First-principles data

polar orthorhombic (Pca21) Hf0.5Zr0.5O2 with Sc on 6.25% of the cation sites and compensating vacancies on 1.56% of the O sites ((001) film at +2% biaxial strain, one quasi-random Hf15Zr15Sc2O63 cell, single domain, axis 1 the long one and 3 along the polarization as counted from fluorite) was studied in DFT (PBEsol) (remark: not checked against measurements), where its d$_{33}$,eff of a clamped film along the film normal equals -5.52 pm/V. Sc-doped wurtzite AlN with Sc on 8.33% of cation sites ((0001)-oriented film at 0% biaxial strain, single Al$_{44}$Sc$_{4}$N$_{48}$ special quasirandom structure, monodomain) was studied in DFT (PBEsol) (remark: not checked against measurements), where its d$_{33}$,eff of a clamped film along the film normal equals 6.04 pm/V. La-doped wurtzite Al$_{0.75}$Sc$_{0.25}$N with La on 8.33% of cation sites ((0001)-oriented film at +1% biaxial strain, single Al$_{32}$Sc$_{12}$La$_{4}$N$_{48}$ special quasirandom structure, monodomain) was studied in r2SCAN+rVV10 (remark: this method missed its lab check), where its d$_{33}$,eff of a clamped film along the film normal equals 11.36 pm/V. Within r2SCAN+rVV10, polar orthorhombic ZrO$_{2}$ (space group Pca2_1) with 12.5% of the cations replaced by Ga and 6.25% of the anions replaced by F (stress-free, one Zr$_{28}$Ga$_{4}$O$_{60}$F$_{4}$ SQS, monodomain, 1 = long axis, 3 = polarization direction with fluorite as the nonpolar reference) (remark: not checked against measurements; functionals disagree widely) is found to have a d$_{33,f}$ with in-plane substrate clamping, along c of -4.12 pm/V. Within DFT (PBEsol), polar orthorhombic (Pca21) ZrO2 with Y on 6.25% of the cation sites and compensating vacancies on 1.56% of the O sites ((111) film at -1% biaxial strain, one quasi-random Zr30Y2O63 cell, single domain, axis 1 the long one and 3 along the polarization as counted from fluorite) (remark: not checked against measurements) is found to have a d$_{33}$,eff of a clamped film along the film normal of -2.54 pm/V. wurtzite AlN with Lu on 16.7% of the cation sites ((0001) film at -3% biaxial strain, one quasi-random Al40Lu8N48 cell, single domain) was studied in DFT (PBEsol) (remark: the same calculation in r2SCAN+rVV10 missed its lab check), where its d$_{33}$,eff of a clamped film along the film normal equals 3.43 pm/V. Within HSE06 hybrid DFT, the polar Pca2₁ phase of Hf$_{0.5}$Zr$_{0.5}$O$_{2}$ with 18.8 cat.% Ti (stress-free, one Hf$_{13}$Zr$_{13}$Ti$_{6}$O$_{64}$ SQS, monodomain, 1 = long axis, 3 = polarization direction with fluorite as the nonpolar reference) (remark: not checked against measurements) is found to have a d$_{33,f}$ with in-plane substrate clamping, along c of -7.62 pm/V. wurtzite AlN with silicon substituted on 6.25% of cation sites and a compensating cation-vacancy concentration of 2.08% of cation sites ((0001)-oriented film at +1% biaxial strain, single Al$_{44}$Si$_{3}$N$_{48}$ special quasirandom structure, monodomain) was studied in DFT-LDA (remark: the same calculation in r2SCAN+rVV10 missed its lab check), where its d$_{33}$,eff of a clamped film along the film normal equals 5.67 pm/V. Y-doped wurtzite AlN with Y on 16.7% of cation sites ((0001)-oriented film at 0% biaxial strain, single Al$_{40}$Y$_{8}$N$_{48}$ special quasirandom structure, monodomain) was studied in r2SCAN+rVV10 (remark: this method missed its lab check), where its d$_{33}$,eff of a clamped film along the film normal equals 6.15 pm/V. Within DFT (PBEsol), polar orthorhombic (Pca21) Hf0.5Zr0.5O2 with Ga on 12.5% of the cation sites and compensating vacancies on 3.12% of the O sites ((111) film at 0% biaxial strain, one quasi-random Hf14Zr14Ga4O62 cell, single domain, axis 1 the long one and 3 along the polarization as counted from fluorite) (remark: not checked against measurements) is found to have a d$_{33}$,eff of a clamped film along the film normal of -2.81 pm/V. Within r2SCAN meta-GGA, polar orthorhombic (Pca21) ZrO$_{2}$ with Be on 3.12% of the cation sites and compensating vacancies on 1.56% of the O sites (biaxially strained (0%) (001) film, one Zr$_{31}$BeO$_{63}$ special quasi-random supercell, monodomain state, direction 1 the long axis and direction 3 the polar axis, with P measured from fluorite) (remark: not checked against measurements) is found to have a d$_{33}$,eff of a clamped film along the film normal of -7.33 pm/V. polar orthorhombic (Pca21) HfO2 with Al on 6.25% of the cation sites and compensating vacancies on 1.56% of the O sites ((111) film at 0% biaxial strain, one quasi-random Hf30Al2O63 cell, single domain, axis 1 the long one and 3 along the polarization as counted from fluorite) was studied in DFT (PBEsol) (remark: not checked against measurements), where its d$_{33}$,eff of a clamped film along the film normal equals -3.80 pm/V. Gd-doped wurtzite AlN with Gd on 33.3% of cation sites ((0001)-oriented film at -2% biaxial strain, single Al$_{32}$Gd$_{16}$N$_{48}$ special quasirandom structure, monodomain) was studied in r2SCAN+rVV10 (remark: this method missed its lab check), where its d$_{33}$,eff of a clamped film along the film normal equals 4.89 pm/V. Zn-Ti co-doped wurtzite AlN with 16.7% Zn and 16.7% Ti on the cation sites ((0001)-oriented film at -1% biaxial strain, single Al$_{32}$Zn$_{8}$Ti$_{8}$N$_{48}$ special quasirandom structure, monodomain) was studied in DFT (PBEsol) (remark: the same calculation in r2SCAN+rVV10 missed its lab check), where its d$_{33}$,eff of a clamped film along the film normal equals 4.69 pm/V. polar orthorhombic (Pca21) Hf0.5Zr0.5O2 ((011) film at -2% biaxial strain, one quasi-random Hf16Zr16O64 cell, single domain, axis 1 the long one and 3 along the polarization as counted from fluorite) was studied in r2SCAN meta-GGA (remark: not checked against measurements), where its d$_{33}$,eff of a clamped film along the film normal equals -0.78 pm/V. Mg-doped wurtzite ZnO with Mg on 33.3% of cation sites ((0001)-oriented film at +2% biaxial strain, single Zn$_{32}$Mg$_{16}$O$_{48}$ special quasirandom structure, monodomain) was studied in DFT-LDA (remark: the same calculation in r2SCAN+rVV10 missed its lab check), where its d$_{33}$,eff of a clamped film along the film normal equals 12.07 pm/V.